| Compound | Symmetry | Case | Functional | Paramagnetic DMFT energy gap in a low-energy model of the frontier bands [eV] | Persistent local magnetic moment along one axis in the paramagnetic state (frontier-band DMFT) [Bohr magnetons] |
|---|---|---|---|---|---|
| cubic lutetium ruthenium oxide Lu$_{2}$Ru$_{2}$O$_{7}$ | Fd-3m | bands: r2scan, kelvin: 600 | r2SCAN+DMFT on the frontier bands at 600 K, paramagnetic | 1.2 | 2 |